Calculated properties

Sr2YBiCu2O7 in Ima2 by r2SCAN+U → number of 3d electrons per copper atom in filled states 9.2, centre of gravity of the occupied Cu 3d states with respect to the top of the valence band -3.88 eV, number of 2p electrons per oxygen atom in filled states 5.2, centre of gravity of the occupied O 2p states with respect to the top of the valence band -2.86 eV